DFT results

Calculations on a surface Mo atom (bonded to 10 Mo, and to Cl and Ge of the adsorbate; 0.1 Å above the adsorbate-free surface's top heavy atom; one of 3 alike) beside reacted GeCl4 (split into Ge (on Mo) and 4 × Cl (on Mo)) on pristine molybdenum (110) substrate (at a coverage of 0.89/nm²) with r²SCAN ΔSCF on r²SCAN+rVV10 geometries (remark: its lab check passed, but had no case like this; other products may be lower) yield a Mo 3d5/2 BE (vs. E_F, one-point calibration to experiment) of 227.84 eV, a Mo 3d5/2 chemical shift referenced to the substrate's own Mo 3d5/2 line of -0.05 eV, an initial-state term of ΔE_B(Mo 3d5/2) relative to the substrate line of 0.06 eV and a core-hole screening contribution to the Mo 3d5/2 BE shift relative to the substrate signal of -0.11 eV.